With HSE06 hybrid DFT, we obtain for GaAlNAs [R3m, No. 160] (constrained to the GaAlNP lattice) a density of electronic states g(E) within roughly 0.2 eV on either side of the Fermi level of 0.076 states/eV per atom.
Calculations on ordered Mg0.5Zn0.5O [P4/mmm, No. 123] (uniaxial strain ∥ [110]: +1%, transverse dimensions constant) with r2SCAN meta-GGA yield a strain energy of 0.746 meV/atom and a uniaxial stress σ (positive in tension) of 2.633 GPa.
Calculations on Sr2CuO2Cl [R-3m, No. 166] with DFT-LDA (remark: without LO-TO splitting) yield a highest optical phonon frequency at Γ of 678 cm-1.
Calculations on K2InF5 [P4/mmm, No. 123] with r2SCANh yield a computed VBM–CBM gap of 6.6 eV.
With r2SCAN meta-GGA, we obtain for LaSc2AlN4 [Pmmm, No. 47] (constrained to the YSc2AlN4 lattice) a density of electronic states g(E) within roughly 0.2 eV on either side of the Fermi level of 0.105 states/eV per atom.
Calculations on HfSb2 [P4/nmm] with HSE06 hybrid DFT yield a lowest ω_opt(Γ) (< 0 if imaginary) of 53.85 cm-1.
With PET-OMat-S (machine-learned potential), we obtain for BaAl2S4 [I422] a C44 of 17.36 GPa, a Poisson's ratio (Voigt–Reuss–Hill average) of 0.263, a polycrystalline longitudinal elastic wave velocity vl of 4.399 km/s, a polycrystalline shear wave velocity of 2.494 km/s and a Debye temperature derived from elastic moduli of 277.2 K.
With DFT-LDA, we obtain for CdNiC2O6 [R-3, No. 148] (biaxially strained by -1% in the (0001) plane) a total magnetic moment per atom of 0.2 μ_B/atom.